| Compound | Symmetry | Case | Theory | Remark | Electron affinity χ [eV] |
|---|---|---|---|---|---|
| orthorhombic CdZnO$_{2}$ | Pna2$_{1}$, orthorhombic | (110) surface, Cd-terminated, with O beneath, from the bulk band edges | HSE06 hybrid DFT | - | 5.0 |
| Nd3CuSnS7 | P63 | (0001) surface, ending in half a plane of S over Cu, from the bulk band edges | HSE06 hybrid DFT | 4f levels left out | 3.0 |
| LiPN2 | I-42d | (110) surface, ending in N over LiP, from the bulk band edges | HSE06 hybrid DFT | - | 2.3 |
| Cu2ZnSiTe3S | Cm | (11-1) surface, ending in Te over Si, from the bulk band edges | HSE06 hybrid DFT | - | 4.4 |